DFT results

At the HSE06+D3(BJ) level, monoclinic MoReS₄ (#8) shows a calculated electronic band gap of 0.83 eV.